polar o-HfO₂ with 6.25% of the cations replaced by La and 1.56% of the O sites left vacant as compensation ((001) film, in-plane biaxial strain -2%, a single quasi-random Hf₃₀La₂O₆₃ configuration) was studied in r2SCAN+rVV10, where its ⟨δ_polar⟩ of the anions from fluorite sites equals 0.293 Å.

polar o-ZrO₂ with 3.12% of the cations replaced by Zn and 1.56% of the O sites left vacant as compensation ((111) film, in-plane biaxial strain -2%, a single quasi-random Zr₃₁ZnO₆₃ configuration) was studied in r2SCAN+rVV10, where its ⟨δ_polar⟩ of the anions from fluorite sites equals 0.287 Å.

Within r2SCAN+rVV10, polar Pca2₁ Hf₀.₅Zr₀.₅O₂ with cation-site fractions of 6.25% Y and 6.25% Ta ((001) film, in-plane biaxial strain +2%, a single quasi-random Hf₁₄Zr₁₄Y₂Ta₂O₆₄ configuration) is found to have a ⟨δ_polar⟩ of the anions from fluorite sites of 0.258 Å.

Within r2SCAN+rVV10, polar o-HfO₂ with 6.25% of the cations replaced by Y and 1.56% of the O sites left vacant as compensation ((111) film, in-plane biaxial strain -1%, a single quasi-random Hf₃₀Y₂O₆₃ configuration) is found to have a ⟨δ_polar⟩ of the anions from fluorite sites of 0.277 Å and an average in-plane normal stress, (σ1 + σ2)/2, tension positive of -3.7 GPa.